Simulation summary

At the r²SCAN shifted to the HSE06 gap level, Na2CuScF7 in Pnma shows a photon energy at which the direct absorption coefficient reaches 1 μm⁻¹ of 4.73 eV, a calculated onset energy in excess of the band gap E_g of 0.02 eV, a photon energy at which the direct absorption coefficient reaches 10 μm⁻¹ of 4.80 eV, a direct absorption coefficient at 589 nm of 0.00 per μm and a photovoltaic efficiency limit of a 0.5 μm film from direct optical transitions of 0.0 %.